Simulation summary

CsBaTa2S6 (C2) was studied in r²SCAN with spin-orbit coupling, where its valley splitting of the valence edge in r2SCAN equals 5 meV.
Within r²SCAN with spin-orbit coupling, CsPbBi (C2221) is found to have a valley splitting of the valence edge in r2SCAN of 0.000 meV.
Within r²SCAN with spin-orbit coupling, half-Heusler TaRhSn is found to have a valley splitting of the valence edge in r2SCAN of 0.000 meV.
BaB4O7 (C2) was studied in r²SCAN with spin-orbit coupling, where its valley splitting of the valence edge in r2SCAN equals 0.000 meV.
Within r²SCAN with spin-orbit coupling, Tl2PtF6 (Fm-3m) is found to have a valley splitting of the valence edge in r2SCAN of 0.000 meV.
ZrRhBi (F-43m) was studied in r²SCAN with spin-orbit coupling, where its valley splitting of the valence edge in r2SCAN equals 0.000 meV.
CuZn2InSe4 (I-42m) was studied in r²SCAN with spin-orbit coupling, where its valley splitting of the valence edge in r2SCAN equals 0.000 meV.
Within r²SCAN with spin-orbit coupling, LiAuI2 (P3221) is found to have a valley splitting of the valence edge in r2SCAN of 3 meV.
Within r²SCAN with spin-orbit coupling, Cs3AuSn4 (Imm2) is found to have a valley splitting of the valence edge in r2SCAN of 29 meV.
Cs2HgSn (C2) was studied in r²SCAN with spin-orbit coupling, where its valley splitting of the valence edge in r2SCAN equals 0.000 meV.
Within r²SCAN with spin-orbit coupling, LiZrPdTl (F-43m) is found to have a valley splitting of the valence edge in r2SCAN of 12 meV.
RbSnBi (P63mc) was studied in r²SCAN with spin-orbit coupling, where its valley splitting of the valence edge in r2SCAN equals 0.000 meV.